[PBE0-D3(BJ)//ωB97X-D3(BJ)] gaseous Nb(NtBu)(OH)2, name: (tert-butylimido)dihydroxoniobium (remark: not checked against measurements): vertical ionization energy = 7.12 eV, adiabatic ionization energy = 6.69 eV, vertical electron affinity = 0.47 eV, adiabatic electron affinity = 0.62 eV, anion vertical detachment energy = 0.66 eV
[ωB97M-V//ωB97X-D3(BJ)] gaseous Ir(thd)(CO)2, name: dicarbonyl(2,2,6,6-tetramethyl-3,5-heptanedionato)iridium (remark: not checked against measurements): vertical ionization energy = 8.05 eV, adiabatic ionization energy = 7.80 eV, vertical electron affinity = 0.24 eV, adiabatic electron affinity = 0.60 eV, anion vertical detachment energy = 0.88 eV
[PBE0-D3(BJ)//ωB97X-D3(BJ)] gaseous SiMe4, name: tetramethylsilane (remark: not checked against measurements): vertical ionization energy = 10.12 eV, adiabatic ionization energy = 9.18 eV
[r²SCAN-D4//ωB97X-D3(BJ)] gaseous CF3CHO, name: trifluoroacetaldehyde (remark: this method's mean absolute error is over its lab check's limit): vertical ionization energy = 11.16 eV, adiabatic electron affinity = 0.69 eV
[r²SCAN-D4//ωB97X-D3(BJ)] gaseous Hf(OMe)4(CO), name: carbonyltetramethoxohafnium (remark: not checked against measurements): vertical ionization energy = 8.46 eV, adiabatic ionization energy = 8.32 eV, adiabatic electron affinity = 0.69 eV, anion vertical detachment energy = 1.73 eV
[PBE0-D3(BJ)//ωB97X-D3(BJ)] gaseous Sn(tBu)(NMe2), name: (tert-butyl)(dimethylamido)tin (remark: not checked against measurements): vertical ionization energy = 7.27 eV, adiabatic ionization energy = 6.82 eV, vertical electron affinity = 0.40 eV, adiabatic electron affinity = 0.68 eV, anion vertical detachment energy = 1.18 eV
[PBE0-D3(BJ)//ωB97X-D3(BJ)] gaseous GaCl2(OCH2CF3), name: dichloro(2,2,2-trifluoroethoxo)gallium (remark: not checked against measurements): vertical ionization energy = 10.94 eV, adiabatic ionization energy = 10.18 eV, adiabatic electron affinity = 1.91 eV, anion vertical detachment energy = 3.57 eV
[ωB97M-V//ωB97X-D3(BJ)] gaseous RuOF3, name: trifluorooxoruthenium (remark: not checked against measurements): vertical ionization energy = 11.50 eV, adiabatic ionization energy = 11.15 eV, vertical electron affinity = 3.09 eV
[PBE0-D3(BJ)//ωB97X-D3(BJ)] gaseous SiOF, name: fluorooxosilicon (remark: not checked against measurements): vertical ionization energy = 11.02 eV, vertical electron affinity = 2.49 eV, adiabatic electron affinity = 2.80 eV, anion vertical detachment energy = 3.10 eV
[PBE0-D3(BJ)//ωB97X-D3(BJ)] gaseous Pd(O2CH), name: (formato)palladium (remark: not checked against measurements): vertical ionization energy = 9.34 eV, adiabatic ionization energy = 9.06 eV, adiabatic electron affinity (the anion is rearranged) = 1.46 eV, anion vertical detachment energy (the anion is rearranged) = 1.95 eV
[B2GP-PLYP-D3(BJ)//ωB97X-D3(BJ)] gaseous GaCpMe2, name: (cyclopentadienyl)dimethylgallium (remark: not checked against measurements): vertical ionization energy = 8.32 eV, adiabatic ionization energy = 7.75 eV, adiabatic electron affinity (the anion is rearranged) = 0.11 eV, anion vertical detachment energy (the anion is rearranged) = 1.14 eV
[ωB97M-V//ωB97X-D3(BJ)] gaseous Ru(CO)2(N2), name: dicarbonyl(dinitrogen)ruthenium (remark: not checked against measurements): vertical ionization energy = 7.21 eV, vertical electron affinity = 1.05 eV, adiabatic electron affinity = 1.27 eV, anion vertical detachment energy = 1.57 eV
[PBE0-D3(BJ)//ωB97X-D3(BJ)] gaseous VMe2, name: dimethylvanadium (remark: not checked against measurements): vertical ionization energy = 7.46 eV, adiabatic ionization energy (the cation is rearranged) = 6.43 eV, vertical electron affinity = 0.51 eV, adiabatic electron affinity = 0.65 eV, anion vertical detachment energy = 0.75 eV
[r²SCAN-D4//ωB97X-D3(BJ)] gaseous Ta(NEtMe), name: (ethylmethylamido)tantalum (remark: not checked against measurements; not a one-electron transition, so may not be a spectrum's first strong band): vertical ionization energy = 6.39 eV
[B2GP-PLYP-D3(BJ)//ωB97X-D3(BJ)] gaseous BF2(NH3), name: amminedifluoroboron (remark: not checked against measurements): vertical ionization energy = 7.07 eV, adiabatic electron affinity (the anion is in loosely held pieces) = 0.58 eV, anion vertical detachment energy (the anion is in loosely held pieces) = 1.82 eV
[ωB97M-V//ωB97X-D3(BJ)] gaseous Zn(OH)2, name: dihydroxozinc (remark: not checked against measurements): vertical ionization energy = 11.23 eV, adiabatic ionization energy = 10.88 eV, adiabatic electron affinity = 0.20 eV, anion vertical detachment energy = 1.37 eV
[PBE0-D3(BJ)//ωB97X-D3(BJ)] gaseous BCl2(dmae), name: dichloro(2-dimethylaminoethoxy)borane (remark: not checked against measurements): vertical ionization energy = 9.44 eV, adiabatic ionization energy = 8.99 eV
[PBE0-D3(BJ)//ωB97X-D3(BJ)] gaseous GeMe3(NH2), name: aminotrimethylgermane (remark: not checked against measurements): vertical ionization energy = 8.83 eV, adiabatic ionization energy = 8.25 eV
[ωB97M-V//ωB97X-D3(BJ)] gaseous Ir(acac)(cod), name: (acetylacetonato)(1,5-cyclooctadiene)iridium (remark: not checked against measurements): vertical ionization energy = 6.90 eV, adiabatic ionization energy = 6.73 eV, adiabatic electron affinity = 0.20 eV, anion vertical detachment energy = 0.40 eV
[CCSD(T)//ωB97X-D3(BJ)] gaseous SO2F, name: fluorodioxosulfur (remark: not checked against measurements): vertical ionization energy = 11.72 eV, adiabatic ionization energy = 10.56 eV, vertical electron affinity = 3.04 eV, anion vertical detachment energy = 4.47 eV
[PBE0-D3(BJ)//ωB97X-D3(BJ)] gaseous HfF2(NMe2), name: (dimethylamido)difluorohafnium (remark: not checked against measurements): vertical ionization energy = 7.10 eV, adiabatic ionization energy = 6.84 eV, vertical electron affinity = 0.62 eV, adiabatic electron affinity = 0.64 eV, anion vertical detachment energy = 0.71 eV
[ωB97M-V//ωB97X-D3(BJ)] gaseous Hf(SH)4, name: tetrakis(sulfanyl)hafnium (remark: not checked against measurements): vertical ionization energy = 9.96 eV, adiabatic ionization energy = 9.22 eV, vertical electron affinity = 0.73 eV, adiabatic electron affinity = 1.24 eV, anion vertical detachment energy = 1.65 eV
[PBE0-D3(BJ)//ωB97X-D3(BJ)] gaseous SnOBr, name: bromooxotin (remark: not checked against measurements): vertical ionization energy = 9.86 eV, adiabatic ionization energy (the cation is rearranged) = 8.36 eV, vertical electron affinity = 2.69 eV, adiabatic electron affinity = 3.13 eV, anion vertical detachment energy = 3.40 eV
[ωB97M-V//ωB97X-D3(BJ)] gaseous TeCl(OiPr), name: chloro(isopropoxo)tellurium (remark: not checked against measurements): vertical ionization energy = 8.39 eV, vertical electron affinity = 0.38 eV, adiabatic electron affinity = 1.96 eV, anion vertical detachment energy = 3.39 eV